DFT results

With PBEsol, we obtain for VMoC2 in Pmma a density of states within about 0.2 eV of the Fermi level of 0.619 states/eV per atom.

With PBE, we obtain for Hg2AsF in P-6m2 (+1.5% biaxial strain parallel to (0001), zero out-of-plane strain) a density of states within about 0.2 eV of the Fermi level of 0.296 states/eV per atom, a mean Fermi velocity of 5.671 10⁵ m/s and a mean in-plane stress, positive in tension of 1.454 GPa.

With AM05, we obtain for Nb3TaAs2P2 in Pmm2 a density of states within about 0.2 eV of the Fermi level of 0.171 states/eV per atom.

Calculations on CuHgAs in P4/nmm with PBE yield a density of states within about 0.2 eV of the Fermi level of 0.346 states/eV per atom.

Calculations on CrHfN2 in P-6m2 with r2SCAN+rVV10 yield a density of states within about 0.2 eV of the Fermi level of 0.314 states/eV per atom, a mean Fermi velocity of 2.817 10⁵ m/s, a spin polarisation near the Fermi level of 57.97 % and a largest spin moment on one atom of 2.685 μB.

With r2SCAN, we obtain for MoTi in Cmmm a density of states within about 0.2 eV of the Fermi level of 1.131 states/eV per atom and a mean Fermi velocity of 4.550 10⁵ m/s.

With PBEsol, we obtain for CuScCr2Se6 in R3 (on the lattice of CuAlCr2Se6) a density of states within about 0.2 eV of the Fermi level of 0.418 states/eV per atom, a spin polarisation near the Fermi level of 47.09 % and a largest spin moment on one atom of 2.445 μB.

Calculations on A15 V3Si (at 8 GPa) with r2SCAN yield a density of states within about 0.2 eV of the Fermi level of 1.419 states/eV per atom.

Calculations on NiSbSe4 in P2/m with PBE yield a density of states within about 0.2 eV of the Fermi level of 0.511 states/eV per atom.

With PBE, we obtain for Zn2AuNi2Ti in P4mm a density of states within about 0.2 eV of the Fermi level of 0.760 states/eV per atom.

With rev-vdW-DF2, we obtain for MoVTe4 in P-6m2 (lattice parameters set to WMoTe4 values) (remark: doubtful) a density of states within about 0.2 eV of the Fermi level of 0.293 states/eV per atom and a spin polarisation near the Fermi level of -14.44 %.

With AM05, we obtain for InAuNiZr2 in Cmmm (remark: doubtful: the k-mesh, or the interpolation on it, may be too coarse) a density of states within about 0.2 eV of the Fermi level of 0.584 states/eV per atom.

With r2SCAN, we obtain for WTiHfC in P-6m2 a density of states within about 0.2 eV of the Fermi level of 0.820 states/eV per atom.

With r2SCAN, we obtain for NbVO4 in Cmmm a density of states within about 0.2 eV of the Fermi level of 0.404 states/eV per atom, a spin polarisation near the Fermi level of 82.19 % and a largest spin moment on one atom of 1.635 μB.

Calculations on Ni2PtFe in P-6m2 (ε_[1-100] = +2.4%, uniaxial) with LAK yield a density of states within about 0.2 eV of the Fermi level of 1.160 states/eV per atom, a mean Fermi velocity of 2.923 10⁵ m/s, a spin polarisation near the Fermi level of -73.89 % and a largest spin moment on one atom of 3.100 μB.

Calculations on IrRu3 in Pmm2 ((010) plane strained biaxially by +1.5%) with rev-vdW-DF2 yield a density of states within about 0.2 eV of the Fermi level of 0.821 states/eV per atom and a mean Fermi velocity of 5.740 10⁵ m/s.

With PW91, we obtain for breithauptite (NiSb) in P63/mmc a density of states within about 0.2 eV of the Fermi level of 0.500 states/eV per atom and a mean Fermi velocity of 6.164 10⁵ m/s.

Calculations on Ag2CuBN2 in I4/mmm with LDA yield a density of states within about 0.2 eV of the Fermi level of 0.410 states/eV per atom.

With vdW-DF, we obtain for SnNiCuPd in F-43m (at 2.5 GPa) a density of states within about 0.2 eV of the Fermi level of 0.574 states/eV per atom and a mean Fermi velocity of 6.215 10⁵ m/s.

With PBE, we obtain for Re4KRbAs4 in C2/m ((010) plane strained biaxially by +0.5%) a density of states within about 0.2 eV of the Fermi level of 0.488 states/eV per atom.

Calculations on GaCuSe2 in Pmn21 (+2% biaxial strain parallel to (100), zero out-of-plane strain) with PBEsol yield a density of states within about 0.2 eV of the Fermi level of 0.059 states/eV per atom, an energy relative to the unstrained cell of 7.925 meV/atom and a mean in-plane stress, positive in tension of 2.654 GPa.

Calculations on WN in I4/mmm with PBE yield a density of states within about 0.2 eV of the Fermi level of 0.405 states/eV per atom and a mean Fermi velocity of 3.735 10⁵ m/s.

With PBEsol, we obtain for Nb4TaN5 in P-6m2 ((11-20) plane strained biaxially by -2.4%) a density of states within about 0.2 eV of the Fermi level of 0.099 states/eV per atom, an energy relative to the unstrained cell of 30.30 meV/atom and a mean in-plane stress, positive in tension of -19.16 GPa.

With MS2, we obtain for HfSnSe2Te2 in P-6m2 (at 3 GPa) a density of states within about 0.2 eV of the Fermi level of 0.362 states/eV per atom.